Computed values

BaCd<sub>2</sub>Sr (space group R3m) / HISS / density of electronic states g(E) within roughly 0.4 eV on either side of the Fermi level 0.768 states/eV per atom
ZrCu2Sn (space group P63/mmc), Ta substituting for Zr, 1 in 8 / DFT-HSE06 / density of electronic states g(E) within roughly 0.4 eV on either side of the Fermi level 0.288 states/eV per atom
CIn<sub>2</sub>OY<sub>6</sub> (space group Fm-3m) / HISS / density of electronic states g(E) within roughly 0.4 eV on either side of the Fermi level 0.373 states/eV per atom
ScPdAuCu (space group I-4m2) / optPBE-vdW / density of electronic states g(E) within roughly 0.4 eV on either side of the Fermi level 0.392 states/eV per atom
NbRu<sub>6</sub>Ta<sub>2</sub>Ti<sub>3</sub> (space group P4mm), neutral Ti vacancy (site 1 of 3), supercell size: 24 atoms / DFT (LDA) / density of electronic states g(E) within roughly 0.4 eV on either side of the Fermi level 0.642 states/eV per atom
Ag<sub>5</sub>Al<sub>3</sub> (space group I4mm), Li atom occupying an Ag lattice site (site 2 of 4), with 20% lithium / DFT-HSE06 / density of electronic states g(E) within roughly 0.4 eV on either side of the Fermi level 0.207 states/eV per atom
HfTe<sub>6</sub>VZr (space group Cm) / HSE06+D3(BJ) / density of electronic states g(E) within roughly 0.4 eV on either side of the Fermi level 0.228 states/eV per atom / DOS spin polarization near E<sub>F</sub> 14.58 % / maximum site-projected spin moment 2.039 Bohr magnetons
MnNi<sub>5</sub>Se<sub>8</sub> (space group I-4m2), Cr atom occupying a Ni lattice site (6-fold site), sublattice concentration 1/10 / DFT-PBEsol / density of electronic states g(E) within roughly 0.4 eV on either side of the Fermi level 0.615 states/eV per atom / DOS spin polarization near E<sub>F</sub> -13.21 % / net spin magnetisation per cell 5.85 Bohr magnetons / maximum site-projected spin moment 2.892 Bohr magnetons
Ca2Au3InAl4 (space group P-4m2), Hg substituting for In, 1 in 4 / WC / density of electronic states g(E) within roughly 0.4 eV on either side of the Fermi level 0.411 states/eV per atom
AlC<sub>4</sub>Ta<sub>2</sub>Ti (space group P2/m), neutral Ta vacancy (site 2 of 2), supercell size: 32 atoms / DFT-PBEsol / density of electronic states g(E) within roughly 0.4 eV on either side of the Fermi level 0.246 states/eV per atom
Hf3Zr3Ti2N8 (space group Cm), neutral Ti vacancy (site 2 of 2), 48-atom cell / DFT-r2SCAN / density of electronic states g(E) within roughly 0.4 eV on either side of the Fermi level 0.314 states/eV per atom
Cu<sub>3</sub>PdSn<sub>4</sub>Sr<sub>2</sub> (space group C222), La atom occupying a Sr lattice site, sublattice concentration 1/6 / DFT-PBEsol / density of electronic states g(E) within roughly 0.4 eV on either side of the Fermi level 0.448 states/eV per atom
W3ReS7Se (space group P3m1), F_S center (site 7 of 7), 1 in 21 / rev-vdW-DF2 / density of electronic states g(E) within roughly 0.4 eV on either side of the Fermi level 0.308 states/eV per atom
Co<sub>2</sub>PtY<sub>5</sub> (space group Fmmm), neutral Pt vacancy, supercell size: 32 atoms / OFR2 / density of electronic states g(E) within roughly 0.4 eV on either side of the Fermi level 1.013 states/eV per atom
Ba<sub>2</sub>S (space group P4/nmm), P atom occupying a S lattice site, sublattice concentration 1/8 / DFT-PBEsol / density of electronic states g(E) within roughly 0.4 eV on either side of the Fermi level 0.810 states/eV per atom
Cr<sub>2</sub>W (space group P6<sub>3</sub>/mmc) / DFT-r2SCAN / density of electronic states g(E) within roughly 0.4 eV on either side of the Fermi level 1.217 states/eV per atom